DFT results

With r2SCAN, we obtain for an O atom (bonded to 2 Ga and 1 Zn; 2.97 Å from the defect) at an O vacancy holding one H (charge +1; as H on metal; the missing O was bonded to 2 In, 1 Ga and 1 Zn; nearest metals In at 2.0 Å, Zn at 2.1 Å, Ga at 2.2 Å, In at 2.8 Å and Zn at 3.2 Å) in amorphous InGaZnO4 (remark: such values missed their lab check; a learned potential made the glass) a quadrupole coupling C_Q of ¹⁷O of 3.78 MHz and a field-gradient asymmetry η of 0.39.

Calculations on the adsorbed product of the step O-Mg(C5H5)* + H2O → O-Mg(OH)* + CpH (earlier: MgCp2 binds at O-H and loses Cp as CpH) on SiO2(101) (α-cristobalite, single SiOH: 4.9 nm⁻²) (areal coverage of 0.61 per square nanometer) with r²SCAN on r²SCAN+rVV10 geometries (remark: the product may have lower forms) yield a shift of the vacuum level by the adsorbate (relative to the adsorbate-free surface) of -0.11 eV.